First-principles data

According to PBE+D3, the (0001) face of α-quartz GeO2 in P3221, no. 154 (film thickness 5.7 Å) (remark: doubtful: it includes the strain energy of another functional's geometry) has a specific surface energy of 1.8 J/m².
According to MACE-MPA-0 (machine-learned potential), the (111) face of antifluorite K2S (film thickness 8.3 Å) has a specific surface energy of 0.2 J/m².
According to DFT (LDA), the (100) face of orthorhombic Ag2CuSn in Pmn21, no. 31 (film thickness 9.2 Å) (remark: doubtful: it includes the strain energy of another functional's geometry) has a specific surface energy of 0.9 J/m².
At the DFT (PBEsol) level, the (11-20) face of CuPt-ordered InP0.5As0.5 (film thickness 4.2 Å) shows a specific surface energy of 0.5 J/m².
According to DFT (LDA), the (11-20) face of θ-TaN (film thickness 7.3 Å) (remark: doubtful: it includes the strain energy of another functional's geometry) has a specific surface energy of 3.9 J/m².
According to PET-OMAD-S (machine-learned potential), the (11-20) face of rhombohedral Ca2N in R-3m, no. 166 (film thickness 5.3 Å) has a specific surface energy of 0.8 J/m².
At the DFT (PBE) level, the (11-20) surface of HfMoN2 in P-6m2 (7.3 Å film) shows a specific surface energy of 1.3 J/m².
According to DFT (PBE), the (110) face of L10 NiCu (film thickness 10.5 Å) has a specific surface energy of 2.2 J/m².
At the DFT (PBE) level, the (001) face of tetragonal ordered Sc0.8In0.2N in I4/m, no. 87 (film thickness 6.8 Å) (remark: doubtful: it includes the strain energy of another functional's geometry) shows a specific surface energy of 1.0 J/m².
At the r²SCAN+rVV10 level, the (010) face of orthorhombic MgPbS2 in Pmmn, no. 59 (film thickness 17.1 Å) (remark: doubtful: it includes the strain energy of another functional's geometry) shows a specific surface energy of 0.3 J/m².
At the DFT (r2SCAN) level, the (010) face of orthorhombic PbSnS2 in Amm2, no. 38 (film thickness 6.1 Å) shows a specific surface energy of 0.5 J/m².
At the MACE-MPA-0 (machine-learned potential) level, the (100) face of orthorhombic TaV in Cmmm, no. 65 (film thickness 8.0 Å) shows a specific surface energy of 2.5 J/m².
According to CHGNet 0.3.0 (machine-learned potential), the (11-20) face of rhombohedral AlGaMgO4 in R3m, no. 160 (film thickness 6.3 Å) has a specific surface energy of 0.6 J/m².
According to PET-OMAD-S (machine-learned potential), the (11-20) face of rhombohedral ordered Mg0.5Hg0.5S0.75Se0.25 in R3m, no. 160 (film thickness 8.4 Å) has a specific surface energy of 0.4 J/m².
At the DFT (PBE) level, the (100) surface of MnP-type NiSi in Pnma (10.3 Å film) (remark: doubtful: it includes the strain energy of another functional's geometry) shows a specific surface energy of 2.1 J/m².
At the DFT (PBE) level, the (10-10) face of trigonal Al2Cu in P-3m1, no. 164 (film thickness 7.4 Å) (remark: doubtful: it includes the strain energy of another functional's geometry) shows a specific surface energy of 1.0 J/m².